With r2SCAN meta-GGA, we obtain for LuThSe₄ [P4mm] a spin polarisation of the current, negative for the minority spin of 0.0 %, a lowest plasma frequency of any direction of 0.75 eV, a highest plasma frequency of any direction of 5.04 eV, a resistivity times mean free path of 21.8 10⁻¹⁶ Ω m², a resistivity times mean free path, along the best axis of 14.9 10⁻¹⁶ Ω m² and a resistivity times mean free path, along the worst axis of 276.2 10⁻¹⁶ Ω m².
Calculations on LaCoSi2 [Cmcm] with r2SCAN meta-GGA yield a volume of 17.9 Å³ per atom.
With r2SCAN meta-GGA, we obtain for K₃BaMgPt [P4/nmm] a net moment of 0.00 μB per atom.
Calculations on La₃H₈ [Immm] with r2SCAN+rVV10 yield an energy of formation of -0.73 eV per atom. When La3H8 (phase not stated) is measured, the formation enthalpy is -160 kcal/mol (298 K).
Calculations on LaMg2I7 [C2/m] with a calculation of effective masses (r2SCAN on HSE06+D3's structure, without spin-orbit coupling) yield a hole mass in the heaviest direction of 2.85 mₑ, a holes' distance to the next band at their edge of 0.21 eV, an electrons' least distance to the next band, among the states near their edge of 0.17 eV, a holes' least distance to the next band, among the states near their edge of 0.11 eV, a distance from the electrons' edge to the other spin's of 0.00 eV and a distance from the holes' edge to the other spin's of 0.00 eV.
With GGA-PBEsol, we obtain for NbB2 [I41/amd] an energy of formation of -0.77 eV per atom. As measured, NbB2 (P6/mmm) has a formation enthalpy of -251 kJ/mol (298 K).
Calculations on ZrPtGe [Pnma] with r2SCAN+D4 yield a density of 11.68 g/cm³ and a states at Fermi level of 0.067 per eV per atom.
With r2SCAN+rVV10, we obtain for boron nitride [Immm] a calculated band gap of 4.18 eV. In experiments on BN (phase not stated), the band gap is 6.4 eV (300 K, indirect).
With r2SCAN meta-GGA, we obtain for vacancy-ordered double perovskite thallium hexachlorozirconate [Fm3̄m] a density of 4.64 g/cm³, an energy above competing phases of -81 meV/atom and a cohesive energy of 3.73 eV/atom. Experiment gives it a density of 4.65 g/cm³.
With r2SCAN meta-GGA, we obtain for U₄NiGa₁₂ [Im3̄m] a largest atomic moment of 2.29 μB, a magnetisation of 0.00 T, a size of the spin polarisation at Fermi level of 0.0 % and a lead of parallel spins over the best other order of -69 meV per magnetic atom.
Calculations on KSnP [R3̄m] with r2SCAN+rVV10 yield a volume of 29.0 Å³ per atom.
Calculations on NaLi₂VO₄ [Pmn2₁] with r2SCAN+rVV10 yield a density of 2.77 g/cm³, an energy above competing phases of -4 meV/atom and a cohesive energy of 5.10 eV/atom.
Calculations on cadmium diarsenide [Pna2₁] with r2SCAN+D4 yield an energy of formation of -0.13 eV per atom. In the lab, CdAs2 (tetragonal, I4122) shows a formation enthalpy of -17.5 kJ/mol, or -0.0605 eV/atom (298 K).
Calculations on BaCo₂In₆Ga₃ [P6/mmm] with r2SCAN meta-GGA yield a resistivity at 300 K of 19.3 μΩ cm.
Calculations on LiNiZrN₂ [P3m1] with r2SCAN meta-GGA yield a net moment of 0.00 μB per atom.
With r2SCAN meta-GGA, we obtain for Hf₃TaN₅ [Cm] a volume of 12.1 Å³ per atom.
Calculations on ZrTa2Tc2Os [Cmmm] with phonons alone in PBEsol, at 300 K yield a mean free path of electrons at 300 K of 38.9 nm.
With r2SCAN+rVV10, we obtain for Th₂BrCl₃ [P3m1] a density of 6.74 g/cm³ and a cohesive energy of 5.03 eV/atom.
Calculations on CsAgICl [Cmc2₁] with r2SCAN+rVV10 yield a density of 4.87 g/cm³ and a cohesive energy of 2.94 eV/atom.
Calculations on NiCr₂Se₃S [Cm] with r2SCAN meta-GGA yield a volume of 18.1 Å³ per atom.
Calculations on LiRh2P2 [P-4m2] with r2SCAN meta-GGA yield a density of 5.11 g/cm³, a cohesive energy of 4.58 eV/atom and a states at Fermi level of 0.275 per eV per atom.
With DD-r2SCANH with spin-orbit coupling, we obtain for CsAuF₃ [I4/mmm] a calculated band gap of 1.67 eV.
Calculations on LiPdAl₂ [Fm3̄m] with r2SCAN meta-GGA yield a phonon-limited resistivity at 300 K along the best direction in r2SCAN of 5.79 μΩ cm, a ratio of the highest to the lowest resistivity by direction in r2SCAN of 1, a phonon-limited resistivity at 77 K by Ziman's formula in r2SCAN of 0.69 μΩ cm, a rise of the phonon-limited resistivity with temperature at 300 K in r2SCAN of 0.39 % per K, a Drude lifetime of the electrons at 300 K in r2SCAN of 16.0 fs and a plasma energy in r2SCAN of 7.27 eV.
Calculations on Zn₃BeS₄ [Pm] with r2SCAN meta-GGA yield a mean electron mass of 0.25 electron masses.